Calculated properties

[LAK ΔSCF on r²SCAN geometries] amorphous multicomponent oxide with In, Ga and Zn cations in a mole ratio of 2:2:1, O atom (neighbours Ga at 1.83 Å (which has 4 O), In at 2.24 Å (6 O), In at 2.24 Å (6 O)), pristine, quenched model 2 (remark: not checked against measurements; a learned potential made the glass): core-level O 1s binding-energy shift (relative to its element's mean in the defect-free film) = 0.03 eV
[PBEsol ΔSCF on HSE06 geometries] amorphous Al2O3 on β-Ga2O3(-201), O atom (bonded to 2 Al at 1.94 to 2.06 Å and 2 Ga at 1.94 to 2.02 Å; 0.7 Å into the amorphous Al2O3 from the interface) in a stack (remark: atoms' shifts narrowly missed their lab check; one small model of the interface; the glass has partly ordered; includes this model's interface dipole): core-level O 1s binding-energy shift (relative to the mean line inside the β-Ga2O3) = 0.09 eV, initial-state part of the O 1s shift (relative to the mean line inside the β-Ga2O3) = -0.20 eV, final-state (screening) part of the O 1s shift (relative to the mean line inside the β-Ga2O3) = 0.29 eV
[LAK ΔSCF on r²SCAN geometries] amorphous InGaZnO4 of low density (5.53 g/cm³), O atom (of a hydroxyl; neighbours Ga at 2.09 Å (which has 5 O), In at 2.32 Å (5 O), In at 2.49 Å (6 O); H at 0.982 Å; 0.98 Å from the defect) at interstitial H (charge -1; as a hydroxyl; nearest metals Ga at 2.6 Å, Ga at 2.7 Å, Zn at 2.8 Å, In at 2.9 Å and In at 3.0 Å) (remark: a learned potential made the glass; metals trap two of the electrons, and in HSE06 such forms are almost never as stable as charge +1; includes a lasting rearrangement of the glass; without the cell's charged background, about 0.2 eV higher per unit of positive charge): core-level O 1s binding-energy shift (relative to its element's mean in the defect-free film) = 0.11 eV
[PBEsol ΔSCF on r²SCAN+rVV10 geometries] α-cristobalite SiO2(101) with 4.9 Q³ silanols/nm², O atom (in Cl3HfOZn; bonded to Zn and Hf) of the adsorbed product of the step Zn-O-H* + HfCl4 → Zn-O-HfCl3* + HCl (earlier: ZnMe2 binds at O-H and loses Me as CH4, then H2O replaces the grafted group's Me with OH, releasing CH4), surface coverage 0.61 nm⁻² (remark: not checked against measurements; the product may have lower forms): core-level O 1s binding-energy shift (relative to O bonded to 2 H in gaseous H2O) = -3.30 eV
[LAK ΔSCF on r²SCAN geometries] amorphous multicomponent oxide with In, Ga and Zn cations in a mole ratio of 2:1:1, O atom (neighbours In at 2.06 Å (which has 5 O), In at 2.13 Å (6 O), In at 2.15 Å (5 O); 2.97 Å from the defect) at an O vacancy (charge +2; the missing O was bonded to 1 In and 2 Ga; nearest metals In at 2.1 Å, Ga at 2.6 Å, Ga at 2.7 Å, Zn at 3.2 Å and In at 3.3 Å) (remark: not checked against measurements; a learned potential made the glass; without the cell's charged background, about 0.2 eV higher per unit of positive charge): core-level O 1s binding-energy shift (relative to its element's mean in the defect-free film) = -1.01 eV
[PBEsol ΔSCF on HSE06 geometries] SiO2/Si(001) (model 2), O atom (bonded to 2 Si at 1.61 to 1.62 Å with an angle of 170°; 2.3 Å from the defect's centre; 2.1 Å into the amorphous SiO2 from the interface) at an O vacancy (charge 0; 0.2 Å into the amorphous SiO2 from the interface) in a stack (remark: atoms' shifts narrowly missed their lab check; one small model of the interface): core-level O 1s binding-energy shift (relative to the same atom without the defect) = -0.26 eV, initial-state part of the O 1s shift (relative to the same atom without the defect) = 0.14 eV, final-state (screening) part of the O 1s shift (relative to the same atom without the defect) = -0.40 eV
[r²SCAN ΔSCF] amorphous multicomponent oxide with In, Ga and Zn cations in a mole ratio of 5:1:3, O atom (neighbours In at 2.13 Å (which has 5 O), In at 2.14 Å (5 O), In at 2.21 Å (6 O), In at 2.24 Å (6 O); 3.0 Å from the defect) at interstitial H (charge -1; as H on metal; nearest metals In at 2.0 Å, In at 2.0 Å, Zn at 2.4 Å, Zn at 2.8 Å and In at 3.6 Å) (remark: not checked against measurements; a learned potential made the glass; usually not the lowest form at this charge; without the cell's charged background, about 0.2 eV higher per unit of positive charge): core-level O 1s binding-energy shift (relative to its element's mean in the defect-free film) = -0.01 eV
[HSE06 ΔSCF on r²SCAN+rVV10 geometries] bare Si(100) in the p(2×2) buckled-dimer reconstruction, O atom (bonded to C; one of 4 alike) of intact adsorbed Cr(CO)6, surface coverage 0.85 nm⁻² (remark: not checked against measurements; less sure, as electrons probably drifted into a level that the hole pulls down): core-level O 1s binding-energy shift (relative to O bonded to C in gaseous Cr(CO)6) = -1.26 eV
[HSE06 ΔSCF on r²SCAN geometries] bixbyite indium oxide, vacancy–Hf defect pair (V_{In}–Hf_{In}), charge -2, on the In site with 6 O at 2.18 Å and the In site with 6 O at 2.13 to 2.23 Å, atom: O with 1 Hf at 2.05 Å and 2 In at 2.07 to 2.11 Å, 2.1 Å from the defect (remark: such values missed their lab check): core-level O 1s binding-energy shift (relative to the perfect crystal) = -1.03 eV
[HSE06 ΔSCF on r²SCAN geometries] amorphous multicomponent oxide with In, Ga and Zn cations in a mole ratio of 3:2:1, O atom (neighbours Zn at 1.91 Å (which has 4 O), In at 2.16 Å (5 O), In at 2.24 Å (6 O), In at 2.33 Å (6 O)), pristine, quenched model 2 (remark: not checked against measurements; a learned potential made the glass): core-level O 1s binding-energy shift (relative to its element's mean in the defect-free film) = -0.02 eV
[PBEsol ΔSCF on r²SCAN geometries] magnesium oxide, H–B defect pair (H_{i}–B_{Mg}), charge 0, atom: O with 1 B at 1.56 Å and 5 Mg at 2.07 to 2.32 Å, 1.6 Å from the defect (remark: such values missed their lab check): core-level O 1s binding-energy shift (relative to the perfect crystal) = 0.98 eV
[r²SCAN ΔSCF] m-hafnium oxide, substitutional Li on the Hf site (Li_{Hf}), charge -3, atom: O with 2 Hf at 1.96 to 2.03 Å and 1 Li at 2.01 Å, 2.0 Å from the defect (remark: such values missed their lab check): core-level O 1s binding-energy shift (relative to the same site in the perfect crystal) = -1.37 eV, core-level O 1s binding-energy shift (relative to the mean over O's sites in the perfect crystal) = -1.61 eV, initial-state part of the O 1s shift (relative to the same site in the perfect crystal) = -1.34 eV, final-state (screening) part of the O 1s shift (relative to the same site in the perfect crystal) = -0.03 eV